First-principles data

* TbMoB4 (Pbam), 300 K: r²SCAN κL along a in a single 100 nm grain 11 W/m-K, lattice thermal conductivity along the b axis within a single 100 nm grain 9.4 W/m-K, c-axis κph within one 100 nm crystallite 12 W/m-K
* La2MnN3 (Immm), 600 K: r²SCAN κL along a in a single 100 nm grain 3.8 W/m-K, lattice thermal conductivity along the b axis within a single 100 nm grain 4.8 W/m-K, c-axis κph within one 100 nm crystallite 3.2 W/m-K
* ScNbO4 (C2/m), 300 K: r²SCAN κL along a in a single 100 nm grain 4.7 W/m-K, lattice thermal conductivity along the b axis within a single 100 nm grain 9.6 W/m-K, c-axis κph within one 100 nm crystallite 4.2 W/m-K
* Sr9Ni7O21 (R-3c), 300 K: r²SCAN+U κL along a in a single 100 nm grain 1.1 W/m-K, lattice thermal conductivity along the b axis within a single 100 nm grain 1.1 W/m-K, c-axis κph within one 100 nm crystallite 1.6 W/m-K
* Sm3NiAlS7 (P63), at 300 K: r²SCAN κL along a in a single 100 nm grain 1.0 W/m-K, lattice thermal conductivity along the b axis within a single 100 nm grain 1.0 W/m-K, c-axis κph within one 100 nm crystallite 1.7 W/m-K
* VP2O7 (C2/c), 600 K: r²SCAN+U κL along a in a single 100 nm grain 3.0 W/m-K, lattice thermal conductivity along the b axis within a single 100 nm grain 3.2 W/m-K, c-axis κph within one 100 nm crystallite 3.2 W/m-K
* CuGaGeTe4 (I-4), at 300 K: r²SCAN+rVV10 κL along a in a single 100 nm grain 3.0 W/m-K, lattice thermal conductivity along the b axis within a single 100 nm grain 3.0 W/m-K, c-axis κph within one 100 nm crystallite 2.5 W/m-K
* MgSi(BO3)2 (R-3), 300 K: r²SCAN κL along a in a single 100 nm grain 20 W/m-K, lattice thermal conductivity along the b axis within a single 100 nm grain 20 W/m-K, c-axis κph within one 100 nm crystallite 10 W/m-K
* LiYbP4O12 (C2/c), 300 K: r²SCAN κL along a in a single 100 nm grain 1.7 W/m-K, lattice thermal conductivity along the b axis within a single 100 nm grain 1.8 W/m-K, c-axis κph within one 100 nm crystallite 1.5 W/m-K
* LaPS4 (I41/acd), at 600 K: r²SCAN+rVV10 κL along a in a single 100 nm grain 0.88 W/m-K, lattice thermal conductivity along the b axis within a single 100 nm grain 0.88 W/m-K, c-axis κph within one 100 nm crystallite 0.90 W/m-K
* InSbS (Cm), 600 K: r²SCAN+rVV10 κL along a in a single 100 nm grain 1.1 W/m-K, lattice thermal conductivity along the b axis within a single 100 nm grain 2.2 W/m-K, c-axis κph within one 100 nm crystallite 0.65 W/m-K
* Sr5Ag2O8 (I4/mmm), 600 K: r²SCAN κL along a in a single 100 nm grain 2.0 W/m-K, lattice thermal conductivity along the b axis within a single 100 nm grain 2.0 W/m-K, c-axis κph within one 100 nm crystallite 2.2 W/m-K
* BaFe2Se3 (Pm), 300 K: r²SCAN+rVV10 κL along a in a single 100 nm grain 0.28 W/m-K, lattice thermal conductivity along the b axis within a single 100 nm grain 0.77 W/m-K, c-axis κph within one 100 nm crystallite 0.32 W/m-K
* Ti2O(PO4)2 (C2/m), 600 K: r²SCAN κL along a in a single 100 nm grain 2.1 W/m-K, lattice thermal conductivity along the b axis within a single 100 nm grain 3.7 W/m-K, c-axis κph within one 100 nm crystallite 1.7 W/m-K
* LaScS3 (Pnma), 600 K: r²SCAN κL along a in a single 100 nm grain 0.83 W/m-K, lattice thermal conductivity along the b axis within a single 100 nm grain 1.4 W/m-K, c-axis κph within one 100 nm crystallite 0.96 W/m-K
* YWN3 (C2/c), at 300 K: r²SCAN κL along a in a single 100 nm grain 4.1 W/m-K, lattice thermal conductivity along the b axis within a single 100 nm grain 3.1 W/m-K, c-axis κph within one 100 nm crystallite 6.7 W/m-K